Computed values

r2SCAN + spin-orbit coupling predicts that C₁₂H₁₄Br₂N₂PdS (space group P-1) has a spin-splitting energy ΔE (VB) of 0.00 meV, a valence-band linear Rashba/Dresselhaus spin-splitting coefficient of 0.00 eV Å, a conduction-band spin splitting Δc of 0.00 meV and a conduction-band spin-splitting coefficient α of 0.00 eV Å.
r2SCAN meta-GGA gives Ca2 Mg2 Sr1 (space group P4/mbm) a mean Bader basin volume V_Bader of Sr of 27.9 Å^3, a mean Bader basin volume V_Bader of Ca of 19.9 Å^3 and a mean Bader basin volume V_Bader of Mg of 54.3 Å^3.
r2SCAN+rVV10 predicts that Al2 Be1 Po4 (space group I-4) has an Al 3p orbital occupancy per atom of 1.8, a barycentre of the filled part of the Al 3p band referenced to the valence band edge Ev of -4.11 eV, a Po 6p orbital occupancy per atom of 4.2 and a barycentre of the filled part of the Po 6p band referenced to the valence band edge Ev of -2.49 eV.
r2SCAN+rVV10 predicts that Cd1 Pb2 S6 U1 (space group R3) has a valence-band separation Ev1 − Ev2 of 0.14 eV.
r2SCAN meta-GGA predicts that Ir (space group P63/mmc) has a heat of formation of 0.04 eV per atom.
r2SCAN meta-GGA predicts that Al3 Au1 Mg2 (space group P6₃/mmc) has a minimum Al–Al interatomic distance of 2.61 Å, a nearest-neighbour Au–Al distance of 2.65 Å and a nearest-neighbour Mg–Al distance of 3.08 Å.
r2SCAN+U shifted to the HSE06 gap predicts that K₂Mn₃(SO₄)₃(OH)₂·2H₂O (space group Cmc2₁) has an index of refraction along a at a wavelength of 589 nm of 1.61, a refractive index for 589 nm light polarised parallel to the b-axis of 1.60 and a c-axis refractive index at 589 nm of 1.61.
r2SCAN+rVV10 shifted to the HSE06 gap predicts that C24H32O5 (space group P1) has an E_onset (direct absorption, α = 1/μm) of 4.60 eV, a calculated optical absorption onset relative to Eg of 0.01 eV, an E_onset (direct absorption, α = 10/μm) of 5.27 eV, an α at 589 nm (direct transitions only) of 0.00 per μm and a photovoltaic efficiency limit of a 0.5 μm film from direct optical transitions of 0.0 %.
r2SCAN meta-GGA predicts that LaNi2Cu10 (space group Fmmm) has a (ρλ)_max (worst transport axis) of 15.3 ×10⁻¹⁶ Ω m².
r2SCAN+rVV10 predicts that Al1 Se1 (space group C2/m) has an Al 3p orbital occupancy per atom of 1.8, a Se 4p orbital occupancy per atom of 4.5 and a barycentre of the filled part of the Se 4p band referenced to the valence band edge Ev of -3.33 eV.
r2SCAN meta-GGA predicts that C1 S3 Se2 Y6 (space group C2/m) has an Y 4d orbital occupancy per atom of 2.1, a C 2p orbital occupancy per atom of 3.4, an occupied C 2p band center relative to the Fermi level of -2.51 eV, a Se 4p orbital occupancy per atom of 4.6, an occupied Se 4p band center relative to the Fermi level of -5.05 eV and a S 3p orbital occupancy per atom of 4.7.
r2SCAN meta-GGA predicts that BiPtTeO6 (space group P-31c) has a CIELAB lightness L* of 53, a redness (a*) of -6, a CIELAB b* of -7 and a chroma (C*ab) of 9.
HSE06 hybrid DFT predicts that Cu2 In2 O5 (space group P2/c) has a calculated smallest direct band-gap energy Eg,dir of 2.52 eV.
r2SCAN+rVV10 gives C30H36Br2N2O4 (space group P-1) a valence-band separation Ev1 − Ev2 of 0.13 eV.
r2SCAN meta-GGA gives Mg2 Sc3 Zn2 (space group C2/m) a volume per atom of 20.4 Å^3/atom.
r2SCAN+rVV10 predicts that monoclinic TlGaS₂ has a B/G of 3.52, a longitudinal wave speed cL of 3.09 km s⁻¹, a shear wave velocity of 1.40 km s⁻¹, an average elastic wave velocity vm of 1.58 km s⁻¹, a Debye temperature TD of 162 K and a minimal lattice thermal conductivity (k_min) of 0.39 W m⁻¹ K⁻¹.
r2SCAN meta-GGA gives Mg3 Pd12 Te1 (space group P4/mmm) a (ρλ)_max (worst transport axis) of 18.8 ×10⁻¹⁶ Ω m².
r2SCAN+rVV10 predicts that Ca1 Se2 (space group C2/c) has a bulk elastic modulus of 46 GPa.
r2SCAN meta-GGA predicts that Ag1 Sn3 Sr2 Zn4 (space group P-4m2) has a Vzz(Sr) of -2.24 ×10²¹ V/m², a strontium electric field gradient (EFG) asymmetry parameter of 0.88, a modulus of the strontium nuclear quadrupole coupling e²Qq/h of 16.5 MHz, a maximum strontium nuclear quadrupole resonance (NQR) frequency of 2.57 MHz, a Vzz(Ag) of -2.37 ×10²¹ V/m² and a silver electric field gradient (EFG) asymmetry parameter of 0.00.
r2SCAN+U gives Br8 Ga2 Pb1 U1 (space group P2/m) a VBM offset between the two spin channels of 0.01 eV and a width of the fully spin-polarized energy window above the CBM of 0.98 eV.
r2SCAN+rVV10 shifted to the HSE06 gap predicts that Bi4 Se7 Sn1 (space group P-3m1) has a calculated optical absorption onset relative to Eg of 0.38 eV, an E_onset (direct absorption, α = 10/μm) of 1.56 eV, an α at 589 nm (direct transitions only) of 29 per μm and a photovoltaic efficiency limit of a 0.5 μm film from direct optical transitions of 19.5 %.
r2SCAN meta-GGA predicts that HfW2Mn9 (space group R-3m) has a volume per atom of 13.7 Å^3/atom.
r2SCAN meta-GGA gives In1 S2 Ti1 (space group R-3m) a (ρλ)_max (worst transport axis) of 43.1 ×10⁻¹⁶ Ω m².
r2SCAN+rVV10 predicts that Er2 Rb2 S6 Te1 (space group C2/m) has an electron effective mass me* along the b direction of 1.3 m₀, an electron effective mass in a direction tilted 7 degrees from the a axis of 3.6 m₀ and an electron mass 7° off the ab-plane normal of 15 m₀.
r2SCAN meta-GGA predicts that Ga7 In1 Mg3 (space group Cmcm) has a wavelength of the reflectance dip of 610 nm and a reflectance at the dip of 73 %.
r2SCAN+rVV10 gives Br3 N1 Y2 (space group C2/m) a Vzz(N) of 1.89 ×10²¹ V/m², a nitrogen electric field gradient (EFG) asymmetry parameter of 0.26, a modulus of the nitrogen nuclear quadrupole coupling e²Qq/h of 0.932 MHz and a maximum nitrogen nuclear quadrupole resonance (NQR) frequency of 0.760 MHz.
r2SCAN meta-GGA gives Cu1 Eu1 Gd1 O4 (space group I4mm) a volume per atom of 12.8 Å^3/atom.
r2SCAN meta-GGA gives O6 Rh1 Sr2 Zn1 (space group I4/m) a bulk elastic modulus of 147 GPa.
r2SCAN+rVV10 predicts that Ge1 Sc4 Te4 (space group C2/m) has a calculated Eg (with SOC) of 0.00 eV.
r2SCAN+rVV10 predicts that Cs2Ag2SnS4 (space group P42/mcm) has a Vzz(Cs) of 0.70 ×10²¹ V/m², a cesium electric field gradient (EFG) asymmetry parameter of 0.90, a modulus of the cesium nuclear quadrupole coupling e²Qq/h of 0.058 MHz, a maximum cesium nuclear quadrupole resonance (NQR) frequency of 0.011 MHz, a Vzz(Ag) of 2.47 ×10²¹ V/m² and a silver electric field gradient (EFG) asymmetry parameter of 0.32.
r2SCAN meta-GGA gives Al1 C3 Ta4 (space group P6₃/mmc) a bulk elastic modulus of 251 GPa. When it is measured, the bulk modulus is 261 GPa (high-pressure X-ray diffraction).
r2SCAN meta-GGA predicts that Ag3 F14 Zr2 (space group P-1) has a hole effective mass at 10° from [111] of 1.5 m₀, a hole effective mass at 2° from [1−10] of 6.1 m₀ and a hole effective mass at 10° from [11−1] of 13 m₀.